DFT results

GaIn4Pt [I41/amd]
functional: r²SCAN
ΔH_f: -0.32 eV atom⁻¹

BSeF [C2/m]
functional: r2SCAN+rVV10 shifted to the HSE06 gap
absorption threshold for vertical transitions at α = 1 μm⁻¹: 3.69 eV
calculated absorption onset relative to the band gap: 0.85 eV
absorption threshold for vertical transitions at α = 10 μm⁻¹: 4.84 eV
direct-transition absorption coefficient α(589 nm): 0.00 per μm
ideal solar cell efficiency η (thickness L = 0.5 μm, direct absorption): 1.5 %

HfNa2Te3O12 [R-3m]
functional: HSE06
calculated minimum vertical gap between the valence and conduction bands: 3.86 eV
calculated band gap including spin-orbit coupling: 3.48 eV
calculated lowest direct bandgap including spin-orbit interaction: 3.87 eV

cubic antiperovskite Ba3SbN [Pm-3m]
functional: HSE06
calculated minimum vertical gap between the valence and conduction bands: 0.49 eV
calculated band gap including spin-orbit coupling: 0.46 eV
calculated lowest direct bandgap including spin-orbit interaction: 0.46 eV